DFT results

Na2PdCl5 (space group Cmcm, no. 63) / r2SCAN+rVV10 / real part of the dielectric function at 633 nm: 3.6 / imaginary dielectric function ε2(633 nm): 0.76
VCr2B6 (space group P6/mmm, no. 191) / DFT-r2SCAN / real part of the dielectric function at 633 nm: -4.4 / imaginary dielectric function ε2(633 nm): 23
La2Pd3Ga5 (space group Ibam) / DFT-r2SCAN / real part of the dielectric function at 633 nm: -3.1 / imaginary dielectric function ε2(633 nm): 14
SrLa2Ni (space group R3m, no. 160) / DFT-r2SCAN / real part of the dielectric function at 633 nm: -5.4 / imaginary dielectric function ε2(633 nm): 12
Mg2VRh3 (space group P4/mmm) / DFT-r2SCAN / real part of the dielectric function at 633 nm: -0.18 / imaginary dielectric function ε2(633 nm): 26
ZrTa2P (space group Cmcm, no. 63) / DFT-r2SCAN / real part of the dielectric function at 633 nm: 3.2 / imaginary dielectric function ε2(633 nm): 23
HfGa (space group Cmcm, no. 63) / DFT-r2SCAN / real part of the dielectric function at 633 nm: 2.7 / imaginary dielectric function ε2(633 nm): 15
fluorite-type CuAl2 / DFT-r2SCAN / real part of the dielectric function at 633 nm: 0.98 / imaginary dielectric function ε2(633 nm): 4.4
SrPt3Bi3 (space group P63/m) / r2SCAN+rVV10 / real part of the dielectric function at 633 nm: 2.2 / imaginary dielectric function ε2(633 nm): 19
LaSnGe (space group Cmcm, no. 63) / DFT-r2SCAN / real part of the dielectric function at 633 nm: -6.8 / imaginary dielectric function ε2(633 nm): 18
LaIr2SnGe (space group P4/nmm) / DFT-r2SCAN / real part of the dielectric function at 633 nm: -0.66 / imaginary dielectric function ε2(633 nm): 16
Ba3Pb5 (space group Cmcm, no. 63) / DFT-r2SCAN / real part of the dielectric function at 633 nm: 2.1 / imaginary dielectric function ε2(633 nm): 23
La2ZrRh4Ge3 (space group P-4m2) / DFT-r2SCAN / real part of the dielectric function at 633 nm: 7.2 / imaginary dielectric function ε2(633 nm): 17
B19 MoIr (space group Pmma, no. 51) / DFT-r2SCAN / real part of the dielectric function at 633 nm: 15 / imaginary dielectric function ε2(633 nm): 27
CaNiGe (space group C2/m, no. 12) / DFT-r2SCAN / real part of the dielectric function at 633 nm: -4.5 / imaginary dielectric function ε2(633 nm): 12
Th5Ge4As (space group I4/m, no. 87) / DFT-r2SCAN / real part of the dielectric function at 633 nm: 7.2 / imaginary dielectric function ε2(633 nm): 12